Q: What does DFT (r2SCAN) give for Ca$_2$Ni$_4$InGe$_3$ (P-4m2, tetragonal)?
A: The 3d-projected electron count per Ni site in the occupied bands is 8.9, the Ni 3d-band center vs. E$_F$ (occupied states) is -1.90 eV, the 5s-projected electron count per In site in the occupied bands is 1.3, the In 5s-band center vs. E$_F$ (occupied states) is -6.02 eV, the 5p-projected electron count per In site in the occupied bands is 2.4 and the In 5p-band center vs. E$_F$ (occupied states) is -3.46 eV.

Task: estimate the r²SCAN+rVV10 result for LaAuS2 (C2/m).
Answer: electron effective mass m* 0.41 mₑ

Q: What does r²SCAN+rVV10 give for BaSrMgAs2 (Cmc21)?
A: The 5p-projected electron count per Ba site in the occupied bands is 6.0, the occupied Ba 5p band center relative to the valence band maximum is -13.19 eV, the 4s-projected electron count per As site in the occupied bands is 1.8, the occupied As 4s band center relative to the valence band maximum is -9.41 eV, the 4p-projected electron count per As site in the occupied bands is 5.0 and the occupied As 4p band center relative to the valence band maximum is -1.32 eV.

Task: estimate the r²SCAN+rVV10 result for C$_{14}$H$_8$Br$_2$S$_2$ (C2/c, monoclinic).
Answer: shortest C–H bond length 1.08 angstrom, first-neighbor distance r(C–C) 1.39 angstrom, shortest C–S bond length 1.75 angstrom and shortest C–Br bond length 1.90 angstrom

Task: estimate the DFT (r2SCAN) result for Rh$_4$GaSi$_3$ (R3, rhombohedral).
Answer: L* value 72, CIELAB a* (+ red, − green) -2, CIELAB b* (+ yellow, − blue) -6 and CIELAB chroma C* 7

Task: estimate the DFT (r2SCAN) result for CoNiZn2 (P4/mmm).
Answer: atomic volume 11.7 Å³ per atom

Q: What does DFT (r2SCAN) give for SrCaPt$_2$Zn$_2$ (P-3m1, trigonal)?
A: The atomic volume is 22.0 Å³ per atom.

Task: estimate the r²SCAN+rVV10 shifted to the HSE06 gap result for TiP2O6F2 (P-3).
Answer: static refractive index n(0) 1.71, clamped-ion dielectric permittivity ε(∞) 2.93, optical constant n at 589 nm 1.75, Δn(λ → ∞) 0.092, Δn at 589 nm 0.104 and ν$_d$ 28

Q: What does DFT (r2SCAN) give for CuCr$_4$TiSe$_8$ (F-43m, cubic)?
A: The shortest Cu–Se bond length is 2.43 angstrom, the shortest Ti–Se bond length is 2.45 angstrom and the shortest Cr–Se bond length is 2.52 angstrom.

Task: estimate the DFT (r2SCAN) result for Hf$_7$As$_2$P$_2$ (Imm2, orthorhombic).
Answer: hafnium 5d density of states at the Fermi energy per eV per hafnium atom 0.70, arsenic 4s density of states at the Fermi energy per eV per arsenic atom 0.009, arsenic 4p density of states at the Fermi energy per eV per arsenic atom 0.099 and phosphorus 3p density of states at the Fermi energy per eV per phosphorus atom 0.082

Q: What does r²SCAN+rVV10 give for Na$_3$Sc$_2$TiTe$_6$ (C2/m, monoclinic)?
A: The average Na Bader charge is 0.85 e, the average Sc Bader charge is 1.71 e, the average Ti Bader charge is 1.49 e and the average Te Bader charge is -1.24 e.

Task: estimate the DFT (r2SCAN) result for BaPd3In2 (Cmcm).
Answer: small-sphere absorption in water over the 400–700 nm range 26 μm²/μm³ and small-sphere absorption in water over the 700–1350 nm range 4.8 μm²/μm³